Computed values

According to r2SCAN + spin-orbit coupling, hole carriers in Ca4P2Se (Fd-3m, No. 227) has a Seebeck coefficient at 900 K (doping 1e+18 per cm³) of 870 μV/K, a Seebeck coefficient at 900 K (doping 1e+19 per cm³) of 674 μV/K, a Seebeck coefficient at 900 K (doping 1e+20 per cm³) of 475 μV/K and a Seebeck coefficient at 900 K (doping 1e+21 per cm³) of 275 μV/K.
According to HSE06 + spin-orbit coupling, negative charge carriers (e⁻) in Cs2PoBr6 (Fm-3m, No. 225) has a Seebeck coefficient at 900 K (doping 1e+18 per cm³) of -712 μV/K, a Seebeck coefficient at 900 K (doping 1e+19 per cm³) of -513 μV/K, a Seebeck coefficient at 900 K (doping 1e+20 per cm³) of -315 μV/K and a Seebeck coefficient at 900 K (doping 1e+21 per cm³) of -113 μV/K.
According to r2SCAN + spin-orbit coupling, negative charge carriers (e⁻) in ilmenite-type silver antimonate (remark: The undoped crystal's own electrons and holes change the coefficient by 10 μV/K or more up to 10¹⁸ per cm³ at 600 K and up to 10¹⁹ at 900 K, and the second set's often at heavier doping and lower temperature too. Those values hang on the gap, and on giving electrons and holes the same relaxation time. r2SCAN usually makes a gap too narrow. HSE06 gives these bands a gap of 1.79 eV) has a Seebeck coefficient at 900 K (doping 1e+18 per cm³) of -279 μV/K, a Seebeck coefficient at 900 K (doping 1e+19 per cm³) of -252 μV/K and a Seebeck coefficient at 900 K (doping 1e+20 per cm³) of -107 μV/K.
At the HSE06 + spin-orbit coupling level, negative charge carriers (e⁻) in MgTa2O6 (magnesium tantalate) (P321, No. 150) shows a Seebeck coefficient at 900 K (doping 1e+18 per cm³) of -764 μV/K, a Seebeck coefficient at 900 K (doping 1e+19 per cm³) of -565 μV/K, a Seebeck coefficient at 900 K (doping 1e+20 per cm³) of -368 μV/K and a Seebeck coefficient at 900 K (doping 1e+21 per cm³) of -176 μV/K.
According to r2SCAN + spin-orbit coupling, electrons in Ge(TeO3)2 (P21/c) has a Seebeck coefficient at 900 K (doping 1e+18 per cm³) of -783 μV/K, a Seebeck coefficient at 900 K (doping 1e+19 per cm³) of -585 μV/K, a Seebeck coefficient at 900 K (doping 1e+20 per cm³) of -386 μV/K and a Seebeck coefficient at 900 K (doping 1e+21 per cm³) of -188 μV/K.
According to r2SCAN + spin-orbit coupling, negative charge carriers (e⁻) in ZnCa3ON2 (P4/mmm, No. 123) (remark: The undoped crystal's own electrons and holes change the coefficient by 10 μV/K or more up to 10¹⁹ per cm³ at 900 K, and the second set's often at heavier doping and lower temperature too. Those values hang on the gap, and on giving electrons and holes the same relaxation time. r2SCAN usually makes a gap too narrow. HSE06 gives these bands a gap of 1.47 eV) has a Seebeck coefficient at 900 K (doping 1e+18 per cm³) of -156 μV/K, a Seebeck coefficient at 900 K (doping 1e+19 per cm³) of -483 μV/K, a Seebeck coefficient at 900 K (doping 1e+20 per cm³) of -326 μV/K and a Seebeck coefficient at 900 K (doping 1e+21 per cm³) of -137 μV/K.
According to r2SCAN + spin-orbit coupling, negative charge carriers (e⁻) in La2Li2Si3 (Cmcm, No. 63) (remark: The undoped crystal's own electrons and holes change the coefficient by 10 μV/K or more up to 10²⁰ per cm³ at 300 K, up to 10²¹ at 600 K and up to 10²¹ at 900 K, and the second set's often at heavier doping and lower temperature too. Those values hang on the overlap, and on giving electrons and holes the same relaxation time. r2SCAN can close a real gap. HSE06 gives these bands no gap) has a Seebeck coefficient at 900 K (doping 1e+18 per cm³) of -12 μV/K, a Seebeck coefficient at 900 K (doping 1e+19 per cm³) of -13 μV/K, a Seebeck coefficient at 900 K (doping 1e+20 per cm³) of -17 μV/K and a Seebeck coefficient at 900 K (doping 1e+21 per cm³) of -37 μV/K.
According to r2SCAN + spin-orbit coupling, hole carriers in Sb4O5Br2 (P2_1/c, No. 14) has a Seebeck coefficient at 900 K (doping 1e+18 per cm³) of 703 μV/K, a Seebeck coefficient at 900 K (doping 1e+19 per cm³) of 505 μV/K, a Seebeck coefficient at 900 K (doping 1e+20 per cm³) of 313 μV/K and a Seebeck coefficient at 900 K (doping 1e+21 per cm³) of 144 μV/K.
At the HSE06 + spin-orbit coupling level, hole carriers in HgTlAsS3 (Cmce, No. 64) shows a Seebeck coefficient at 900 K (doping 1e+18 per cm³) of 739 μV/K, a Seebeck coefficient at 900 K (doping 1e+19 per cm³) of 540 μV/K, a Seebeck coefficient at 900 K (doping 1e+20 per cm³) of 343 μV/K and a Seebeck coefficient at 900 K (doping 1e+21 per cm³) of 154 μV/K.
According to HSE06 + spin-orbit coupling, holes in MgCdTe2 (Cm) has a Seebeck coefficient at 900 K (doping 1e+18 per cm³) of 656 μV/K, a Seebeck coefficient at 900 K (doping 1e+19 per cm³) of 458 μV/K, a Seebeck coefficient at 900 K (doping 1e+20 per cm³) of 264 μV/K and a Seebeck coefficient at 900 K (doping 1e+21 per cm³) of 101 μV/K.
According to HSE06 + spin-orbit coupling, negative charge carriers (e⁻) in CoP2 (cobalt diphosphide) (P2_1/c, No. 14) has a Seebeck coefficient at 900 K (doping 1e+18 per cm³) of 12 μV/K, a Seebeck coefficient at 900 K (doping 1e+19 per cm³) of -472 μV/K, a Seebeck coefficient at 900 K (doping 1e+20 per cm³) of -386 μV/K and a Seebeck coefficient at 900 K (doping 1e+21 per cm³) of -190 μV/K.
According to r2SCAN + spin-orbit coupling, electrons in CdSb2O6 (P-31m) has a Seebeck coefficient at 900 K (doping 1e+18 per cm³) of -468 μV/K, a Seebeck coefficient at 900 K (doping 1e+19 per cm³) of -274 μV/K and a Seebeck coefficient at 900 K (doping 1e+20 per cm³) of -108 μV/K.